First-principles data

When a Ga atom (bonded to 4 O; 2.76 Å from the defect) at an O vacancy (charge 0; the missing O was bonded to 4 Ga; nearest metals Ga at 1.9 Å, Ga at 1.9 Å, Ga at 2.4 Å, Ga at 2.8 Å and Ga at 3.1 Å) in amorphous In-Ga oxide (In:Ga = 1:5) is calculated with HSE06 on r2SCAN geometries (remark: such values missed their lab check; a learned potential made the glass; includes a lasting rearrangement of the glass), the C_Q (e²qQ/h) of ⁷¹Ga is -11.3 MHz.
We ran HSE06 on r2SCAN geometries on a Ga atom (bonded to 6 O; 2.57 Å from the defect) at interstitial H (charge -1; as a hydroxyl; nearest metals Ga at 2.5 Å, Ga at 2.6 Å, In at 2.9 Å, In at 3.1 Å and Ga at 3.3 Å) in amorphous In-Ga mixed oxide with a molar In-to-Ga ratio of 1:2 (remark: such values missed their lab check; a learned potential made the glass; it may ionize in a larger cell; metals trap two of the electrons, and in HSE06 such forms are almost never as stable as charge +1) and found that its C_Q (e²qQ/h) of ⁷¹Ga is -12.1 MHz.
When a Ga atom (bonded to 4 O; 3.64 Å from the defect) at interstitial H (charge -1; as H on metal; nearest metals Ga at 1.6 Å, Zn at 2.0 Å, Ga at 3.1 Å, Zn at 3.1 Å and Zn at 3.2 Å) in amorphous Ga-Zn mixed oxide with a molar Ga-to-Zn ratio of 5:1 is calculated with r2SCAN (remark: such values missed their lab check; a learned potential made the glass; usually not the lowest form at this charge; includes a lasting rearrangement of the glass), the C_Q (e²qQ/h) of ⁷¹Ga is 18.2 MHz and the quadrupolar asymmetry is 0.29.
When a Ga atom (neighbours O at 1.81, 1.87 and 1.87 Å; H at 1.59 Å; nearest metal Zn at 2.93 Å; 1.59 Å from the defect) at an O vacancy holding one H (charge -1; as H on metal; the missing O was bonded to 2 Ga and 1 Zn; nearest metals Ga at 1.8 Å, Ga at 1.8 Å, Zn at 2.4 Å, Zn at 3.0 Å and Zn at 3.3 Å) in amorphous Ga-Zn mixed oxide with a molar Ga-to-Zn ratio of 1:1 is calculated with LAK on r2SCAN geometries (remark: such values missed their lab check; a learned potential made the glass; metals trap two of the electrons), the C_Q (e²qQ/h) of ⁷¹Ga is -16.1 MHz and the quadrupolar asymmetry is 0.34.
When a Ga atom (bonded to 4 O at 1.81 to 1.90 Å) (the higher in coupling of 2 such) in amorphous Ga-Zn mixed oxide with a molar Ga-to-Zn ratio of 2:1 (pristine, quenched model 8) is calculated with r2SCAN with semicore states (remark: such values missed their lab check; a learned potential made the glass), the C_Q (e²qQ/h) of ⁷¹Ga is 14.8 MHz.
When a Ga atom (bonded to 4 O; 1.84 Å from the defect) at an O vacancy with one H 5.5 Å away (charge +1; as H on metal; the missing O was bonded to 1 In and 2 Ga; the metals nearest to the vacant site are Ga at 1.8 Å, Ga at 2.1 Å, In at 2.3 Å, Ga at 2.8 Å and Ga at 3.3 Å) in amorphous In-Ga-Zn oxide (In:Ga:Zn = 2:3:1) is calculated with LAK on r2SCAN geometries (remark: such values missed their lab check; a learned potential made the glass), the C_Q (e²qQ/h) of ⁷¹Ga is 23.6 MHz.
When a Ga atom (bonded to 4 O at 1.82 to 1.97 Å) in non-crystalline In–Ga–Zn oxide with [In]:[Ga]:[Zn] = 1:4:1 (pristine, quenched model 6) is calculated with LAK on r2SCAN geometries (remark: such values missed their lab check; a learned potential made the glass), the C_Q (e²qQ/h) of ⁷¹Ga is 25.3 MHz.
When a Ga atom (bonded to 5 O; 2.48 Å from the defect) at an O vacancy (charge +2; the missing O was bonded to 3 Ga; nearest metals Ga at 2.2 Å, Ga at 2.5 Å, Ga at 2.5 Å, Ga at 3.0 Å and Ga at 3.6 Å) in glassy Ga2O3 is calculated with r2SCAN (remark: such values missed their lab check; a learned potential made the glass; the sign means little, as η is near 1), the C_Q (e²qQ/h) of ⁷¹Ga is 12.4 MHz and the quadrupolar asymmetry is 0.90.